First-principles data

ScCu9Al2 in C2/m, v_Cu[0] (7-fold site), 36-atom cell, from the pure elements; hybrid DFT (HSE06) (remark: doubtful: it includes the strain energy of another functional's geometry); formation enthalpy -0.4 eV
Sn5S6Se4 in P3m1, S_Se[0] (site 2 of 4), 45-atom cell, from the pure elements; PBEsol+D3 (remark: doubtful: it includes the strain energy of another functional's geometry); formation enthalpy -0.3 eV
Mg4Bi3 in I-43d, v_Bi[0], 28-atom cell, Bi-rich; r²SCAN+SOC (remark: doubtful: it includes the strain energy of another functional's geometry); formation enthalpy 0.7 eV
Ni3Cu in I4/mmm, neutral Ni vacancy (site 3 of 3), 32-atom cell, Ni-rich; MACE-MPA-0 (machine-learned potential); formation enthalpy 1.4 eV
K4Ta3NbO12 in Im-3m, O_i[0], 40-atom cell, from the pure elements; N12 (remark: doubtful: it includes the strain energy of another functional's geometry); formation enthalpy 1.8 eV
UPd2Al3 in P6/mmm, v_Al[0], 36-atom cell, from the pure elements; BEEF-vdW (remark: not the ground state; doubtful: it includes the strain energy of another functional's geometry); formation enthalpy 2.1 eV
In4NAs3 in Amm2, neutral As vacancy (site 2 of 2), 32-atom cell, from the pure elements; PET-OMAD-S (machine-learned potential); formation enthalpy 1.1 eV
Rb2Li2ZrTe4 in C2, Li_Zr[0], 36-atom cell, from the pure elements; vdW-DF-cx (remark: doubtful: it includes the strain energy of another functional's geometry); formation enthalpy 2.5 eV
Ag2CdSnS4 in Pm, v_Ag[0] (site 1 of 2), 32-atom cell, from the pure elements; SCAN+rVV10 (remark: doubtful: it includes the strain energy of another functional's geometry); formation enthalpy 1.0 eV
TiTa2VC3 in R3m, Ta_i[0], 28-atom cell, from the pure elements; MACE-MPA-0 (machine-learned potential); formation enthalpy 5.4 eV
In7AlP7As in Pm, v_P[0] (site 3 of 7), 32-atom cell, from the pure elements; DFT (r2SCAN); formation enthalpy 2.9 eV
Ga8P5As3 in P1, v_P[0] (site 5 of 5), 32-atom cell, from the pure elements; hybrid DFT (HSE06) (remark: doubtful: it includes the strain energy of another functional's geometry); formation enthalpy 3.8 eV